Simulation summary

wurtzite GaN [P63mc], Cd on Ga's site next to Mn on Ga's site, in its lowest form at each charge / HSE06 (remark: not checked against measurements) / (0/-1) charge transition level above the VBM at -1.5% hydrostatic volume change: 1.372 eV / (0/-1) charge transition level above the VBM at +1.5% hydrostatic volume change: 1.287 eV / defect level E(0/-1) − Ev, (001) biaxial strain of -2%: 1.319 eV / defect level E(0/-1) − Ev, (001) biaxial strain of +2%: 1.155 eV / (0/-1) charge transition level above the VBM at -1% strain under uniaxial stress along [100], most favorable defect orientation: 1.314 eV / (0/-1) charge transition level above the VBM at +1% strain under uniaxial stress along [100], most favorable defect orientation: 1.310 eV
monoclinic zirconia, complex of Nb on the Zr site and Ge on the Zr site, energetically preferred configuration in each charge state / HSE06 (remark: its two charges lie on unlike sites or axes; not checked against measurements) / (+1/-1) charge transition level above the VBM at -1.5% hydrostatic volume change: 3.799 eV / (+1/-1) charge transition level above the VBM at +1.5% hydrostatic volume change: 3.582 eV / defect level E(+1/-1) − Ev, (001) biaxial strain of -2%: 4.077 eV / defect level E(+1/-1) − Ev, (001) biaxial strain of +2%: 3.377 eV / (+1/-1) charge transition level above the VBM at -1% strain under uniaxial stress along [100]: 3.756 eV / (+1/-1) charge transition level above the VBM at +1% strain under uniaxial stress along [100]: 3.604 eV
monoclinic hafnium oxide [P2_1/c, #14], complex of Nb on the Hf site and In on the Hf site, energetically preferred configuration in each charge state / HSE06 (remark: the supercell may bias an open shell's anisotropy; its two charges lie on unlike sites or axes; not checked against measurements) / (0/-1) charge transition level above the VBM at -1.5% hydrostatic volume change: 4.062 eV / (0/-1) charge transition level above the VBM at +1.5% hydrostatic volume change: 3.956 eV / defect level E(0/-1) − Ev, (001) biaxial strain of -2%: 4.193 eV / defect level E(0/-1) − Ev, (001) biaxial strain of +2%: 3.870 eV / (0/-1) charge transition level above the VBM at -1% strain under uniaxial stress along [100]: 4.054 eV / (0/-1) charge transition level above the VBM at +1% strain under uniaxial stress along [100]: 3.944 eV
hafnon (hafnium silicate), complex of the H interstitial and N on the O site, energetically preferred configuration in each charge state / HSE06 (remark: not checked against measurements) / (+2/0) charge transition level above the VBM at -1.5% hydrostatic volume change: 1.164 eV / (+2/0) charge transition level above the VBM at +1.5% hydrostatic volume change: 1.202 eV / defect level E(+2/0) − Ev, (001) biaxial strain of -2%: 1.210 eV / defect level E(+2/0) − Ev, (001) biaxial strain of +2%: 1.188 eV / (+2/0) charge transition level above the VBM at -1% strain under uniaxial stress along [100], most favorable defect orientation: 1.187 eV / (+2/0) charge transition level above the VBM at +1% strain under uniaxial stress along [100], most favorable defect orientation: 1.181 eV
4H-silicon carbide [P6_3mc, #186], complex of the H interstitial and Mg on the Si site, energetically preferred configuration in each charge state / HSE06 (remark: not checked against measurements) / (0/-1) charge transition level above the VBM at -1.5% hydrostatic volume change: 0.722 eV / (0/-1) charge transition level above the VBM at +1.5% hydrostatic volume change: 0.712 eV / defect level E(0/-1) − Ev, (001) biaxial strain of -2%: 0.709 eV / defect level E(0/-1) − Ev, (001) biaxial strain of +2%: 0.579 eV / (0/-1) charge transition level above the VBM at -1% strain under uniaxial stress along [100], most favorable defect orientation: 0.687 eV / (0/-1) charge transition level above the VBM at +1% strain under uniaxial stress along [100], most favorable defect orientation: 0.692 eV
zinc selenide, zinc divacancy, energetically preferred configuration in each charge state / HSE06 (remark: the pair may not be bound; not checked against measurements) / (-3/-4) charge transition level above the VBM at -1.5% hydrostatic volume change: 2.270 eV / (-3/-4) charge transition level above the VBM at +1.5% hydrostatic volume change: 2.232 eV / charge transition level ε(-3/-4) relative to the VBM at -2% biaxial strain in the (001) plane, most favorable defect orientation: 2.227 eV / charge transition level ε(-3/-4) relative to the VBM at +2% biaxial strain in the (001) plane, most favorable defect orientation: 2.131 eV / (-3/-4) charge transition level above the VBM at -1% strain under uniaxial stress along [110], most favorable defect orientation: 2.228 eV / (-3/-4) charge transition level above the VBM at +1% strain under uniaxial stress along [110], most favorable defect orientation: 2.231 eV
aluminum nitride, complex of Si on the Al site and Ca on the Al site, energetically preferred configuration in each charge state / HSE06 (remark: the spin is unsure; the pair may not be bound; not checked against measurements) / (+2/+1) charge transition level above the VBM at -1.5% hydrostatic volume change: 0.029 eV / (+2/+1) charge transition level above the VBM at +1.5% hydrostatic volume change: 0.055 eV / defect level E(+2/+1) − Ev, (001) biaxial strain of -2%: 0.215 eV / (+2/+1) charge transition level above the VBM at -1% strain under uniaxial stress along [100], most favorable defect orientation: 0.079 eV / (+2/+1) charge transition level above the VBM at +1% strain under uniaxial stress along [100], most favorable defect orientation: 0.010 eV
zinc telluride, complex of a Zn-site vacancy and P on the Te site, energetically preferred configuration in each charge state / HSE06 (remark: the pair may not be bound; not checked against measurements) / (-2/-3) charge transition level above the VBM at -1.5% hydrostatic volume change: 1.667 eV / (-2/-3) charge transition level above the VBM at +1.5% hydrostatic volume change: 1.712 eV / charge transition level ε(-2/-3) relative to the VBM at -2% biaxial strain in the (001) plane, most favorable defect orientation: 1.605 eV / charge transition level ε(-2/-3) relative to the VBM at +2% biaxial strain in the (001) plane, most favorable defect orientation: 1.619 eV / (-2/-3) charge transition level above the VBM at -1% strain under uniaxial stress along [110], most favorable defect orientation: 1.631 eV / (-2/-3) charge transition level above the VBM at +1% strain under uniaxial stress along [110], most favorable defect orientation: 1.668 eV
β-gallium oxide [C2/m, #12], complex of Ca on the Ga site and Be on the Ga site, energetically preferred configuration in each charge state / HSE06 (remark: the pair may not be bound; the supercell may bias an open shell's anisotropy; its two charges lie on unlike sites or axes; not checked against measurements) / (-1/-2) charge transition level above the VBM at -1.5% hydrostatic volume change: 1.860 eV / (-1/-2) charge transition level above the VBM at +1.5% hydrostatic volume change: 1.820 eV / defect level E(-1/-2) − Ev, (001) biaxial strain of -2%: 1.893 eV / defect level E(-1/-2) − Ev, (001) biaxial strain of +2%: 1.680 eV / (-1/-2) charge transition level above the VBM at -1% strain under uniaxial stress along [100]: 1.843 eV / (-1/-2) charge transition level above the VBM at +1% strain under uniaxial stress along [100]: 1.833 eV
cubic diamond (carbon), complex of a Be substitutional and a Be substitutional, energetically preferred configuration in each charge state / HSE06 / (0/-1) charge transition level above the VBM at -1.5% hydrostatic volume change: 1.272 eV / (0/-1) charge transition level above the VBM at +1.5% hydrostatic volume change: 1.189 eV / charge transition level ε(0/-1) relative to the VBM at -2% biaxial strain in the (001) plane, most favorable defect orientation: 1.118 eV / charge transition level ε(0/-1) relative to the VBM at +2% biaxial strain in the (001) plane, most favorable defect orientation: 0.846 eV / (0/-1) charge transition level above the VBM at -1% strain under uniaxial stress along [110], most favorable defect orientation: 1.175 eV / (0/-1) charge transition level above the VBM at +1% strain under uniaxial stress along [110], most favorable defect orientation: 1.100 eV
α-Al2O3 [R-3c], C on O's site next to Ga on Al's site, in its lowest form at each charge / HSE06 (remark: the supercell may bias an open shell's anisotropy; not checked against measurements) / (0/-1) charge transition level above the VBM at -1.5% hydrostatic volume change: 3.494 eV / (0/-1) charge transition level above the VBM at +1.5% hydrostatic volume change: 3.425 eV / defect level E(0/-1) − Ev, (001) biaxial strain of -2%: 3.594 eV / defect level E(0/-1) − Ev, (001) biaxial strain of +2%: 3.138 eV / (0/-1) charge transition level above the VBM at -1% strain under uniaxial stress along [100], most favorable defect orientation: 3.480 eV / (0/-1) charge transition level above the VBM at +1% strain under uniaxial stress along [100], most favorable defect orientation: 3.398 eV
cadmium telluride, Sn on the Cd site, energetically preferred configuration in each charge state / HSE06 (remark: not checked against measurements) / (+2/+1) charge transition level above the VBM at -1.5% hydrostatic volume change: 0.660 eV / (+2/+1) charge transition level above the VBM at +1.5% hydrostatic volume change: 0.668 eV / defect level E(+2/+1) − Ev, (001) biaxial strain of -2%: 0.603 eV / defect level E(+2/+1) − Ev, (001) biaxial strain of +2%: 0.575 eV / (+2/+1) charge transition level above the VBM at -1% strain under uniaxial stress along [110]: 0.622 eV / (+2/+1) charge transition level above the VBM at +1% strain under uniaxial stress along [110]: 0.640 eV